DFT results

Formula & Space group & System & Method & Remark & Isotropic ²⁹Si hyperfine parameter A$_{iso}$ [MHz] & ²⁹Si anisotropic hyperfine parameter b (with A∥ = a + 2b) [MHz] \\
\hline
Si (silicon) & - & complex formed by substitutional tin and cobalt in an interstitial position, charge +1, spin 1, about C2v symmetry, nucleus: Si with 4 Si at 2.35 to 2.36 Å, 4.48 Å from the atom with the most spin, mean of 2 alike & DD-PBE0 on HSE06 geometries & the isotropic part lacks core polarization & -3.52 & -0.66 \\
zinc-blende SiGe & F-43m & B on Ge's site next to interstitial F, an ordered alloy, charge -1, spin 1/2, about Cs symmetry, nucleus: Si with 4 Ge at 2.39 to 2.40 Å, 5.51 Å from the atom with the most spin & PBEsol on HSE06 geometries & this charge is never the stable one; probably depends on the cell's size; the isotropic part lacks core polarization & -38.7 & -2.91 \\
3C-silicon carbide & - & complex formed by antisite carbon on the silicon sublattice and a missing silicon atom, 3C polytype, charge -1, spin 3/2, about Cs symmetry, nucleus: Si with 4 C at 1.87 to 1.91 Å, 1.89 Å from the atom with the most spin, mean of 2 alike & HSE06 & the isotropic part lacks core polarization & 11.4 & 0.28 \\
hafnon (hafnium orthosilicate) & - & complex formed by antisite silicon on the hafnium sublattice and titanium on the hafnium site, charge -1, spin 1/2, about Cs symmetry, nucleus: Si with 4 O at 1.62 to 1.63 Å, 3.41 Å from the atom with the most spin & HSE06 & the isotropic part lacks core polarization & -6.15 & -0.73 \\
alpha-quartz SiO2 & P3221 & S on O's site next to interstitial O, charge -1, spin 1/2, about C1 symmetry, nucleus: Si with 4 O at 1.59 to 1.64 Å, 2.89 Å from the atom with the most spin & PBEsol on HSE06 geometries & this charge is never the stable one; the isotropic part lacks core polarization & 9.96 & -0.42 \\
β-silicon nitride & P6$_3$/m & complex formed by phosphorus on the silicon site and titanium on the silicon site, charge -2, spin 1/2, about C1 symmetry, nucleus: Si with 4 N at 1.69 to 1.76 Å, 3.02 Å from the atom with the most spin & r²SCAN on HSE06 geometries & the isotropic part lacks core polarization & -19.2 & -1.11 \\